Calculations on the solution equilibrium C4H4O4 ⇄ C4H3O4⁻ + H⁺ (solvent: water) (ligand, in any protonation state: maleate) with ωB97M-V/SMD//B3LYP-D4 with 12 explicit outer waters plus a DLPNO-CCSD(T) correction found without them (remark: the method's mean absolute error on like measurements is 1.0 log units) yield an acid dissociation constant (pKa) at 25 °C of 2.8.
Calculations on the aqueous equilibrium [VOF3(OH)(H2O)]⁻ ⇌ [VO2F3]²⁻ + H2O + H⁺ with LC-ωPBE-D3(BJ)/SMD//B3LYP-D4 with no outer waters and a literature proton hydration energy (remark: the same calculation in ωB97M-V/SMD missed its lab check; the method's mean absolute error on like measurements is 4.1 log units) yield an acid dissociation constant (pKa) at 25 °C of 5.8.
Calculations on [Zn(H2PO4)(H2O)5]⁺(aq) = [Zn(HPO4)(H2O)5](aq) + H⁺(aq) (ligand, in any protonation state: phosphate) with ωB97M-V/C-PCM//B3LYP-D4 with no outer waters and a literature proton hydration energy (remark: the same calculation in ωB97M-V/SMD missed its lab check) yield an acid dissociation constant (pKa) at 25 °C of 3.9.
With PBE0-D3(BJ)/SMD//B3LYP-D4 with 12 explicit outer waters, we obtain for [AuCl(H2O)3]²⁺(aq) ⇌ [AuCl(OH)(H2O)2]⁺(aq) + H⁺(aq) (remark: the same calculation in ωB97M-V/SMD missed its lab check; the method's mean absolute error on like measurements is 2.2 log units) an acid dissociation constant (pKa) at 25 °C of -3.0.
With ωB97M-V/SMD//B3LYP-D4 with no outer waters and a literature proton hydration energy, we obtain for [Mn(NO3)(H2O)5]⁺(aq) = [Mn(NO3)(OH)(H2O)4](aq) + H⁺(aq) (ligand, in any protonation state: nitrate) (remark: this method missed its lab check; the method's mean absolute error on like measurements is 4.1 log units) an acid dissociation constant (pKa) at 25 °C of 9.3 and a standard reaction Gibbs energy at 25 °C of 52.8 kJ mol⁻¹.
With r2SCAN-D4/SMD//B3LYP-D4 with no outer waters and a literature proton hydration energy, we obtain for the solution equilibrium C3H7NO2S ⇄ C3H6NO2S⁻ + H⁺ (solvent: water) (ligand, in any protonation state: L-cysteinate) (remark: the same calculation in ωB97M-V/SMD missed its lab check; the method's mean absolute error on like measurements is 3.4 log units) an acid dissociation constant (pKa) at 25 °C of 10.8.
With ωB97M-V/SMD//B3LYP-D4 with 12 explicit outer waters plus a DLPNO-CCSD(T) correction found without them, we obtain for the aqueous equilibrium [Au(NH3)2(H2O)2]³⁺ ⇌ [Au(NH3)2(OH)(H2O)]²⁺ + H⁺ (remark: the same calculation in ωB97M-V/SMD missed its lab check; the method's mean absolute error on like measurements is 1.9 log units; a structure keeps a stray imaginary mode) an acid dissociation constant (pKa) at 25 °C of -2.9.
With PBE0-D3(BJ)/SMD//B3LYP-D4 with no outer waters and a literature proton hydration energy, we obtain for the aqueous equilibrium [Cr(OH)(H2O)5]²⁺ ⇌ [Cr(OH)2(H2O)4]⁺ + H⁺ (remark: the same calculation in ωB97M-V/SMD missed its lab check; the method's mean absolute error on like measurements is 4.1 log units) an acid dissociation constant (pKa) at 25 °C of 2.3.
With PBE0-D3(BJ)/SMD//B3LYP-D4 with 12 explicit outer waters, we obtain for the aqueous equilibrium C4H16N3³⁺ ⇌ C4H15N3²⁺ + H⁺ (ligand, in any protonation state: diethylenetriamine) (remark: the method's mean absolute error on like measurements is 1.6 log units) an acid dissociation constant (pKa) at 25 °C of 4.5.
Calculations on [ScF(H2O)5]²⁺(aq) ⇌ [ScF(OH)(H2O)4]⁺(aq) + H⁺(aq) with ωB97M-V/SMD//B3LYP-D4 with no outer waters and a literature proton hydration energy (remark: this method missed its lab check; the method's mean absolute error on like measurements is 4.1 log units) yield an acid dissociation constant (pKa) at 25 °C of 1.2 and a standard reaction Gibbs energy at 25 °C of 6.8 kJ mol⁻¹.
Calculations on the acid dissociation [Hf(H3SiO4)(OH)3(H2O)2] ⇌ [Hf(H3SiO4)(OH)4(H2O)]⁻ + H⁺ in water (ligand, in any protonation state: silicate) with r2SCAN-D4/SMD//B3LYP-D4 with 12 explicit outer waters (remark: the same calculation in ωB97M-V/SMD missed its lab check; the method's mean absolute error on like measurements is 2.6 log units) yield an acid dissociation constant (pKa) at 25 °C of 4.0.
Calculations on [Pd(OH)(H2O)3]⁺(aq) = [Pd(OH)2(H2O)2](aq) + H⁺(aq) with PBE0-D3(BJ)/SMD//B3LYP-D4 with no outer waters and a literature proton hydration energy (remark: the same calculation in ωB97M-V/SMD missed its lab check; the method's mean absolute error on like measurements is 4.1 log units) yield an acid dissociation constant (pKa) at 25 °C of 4.8.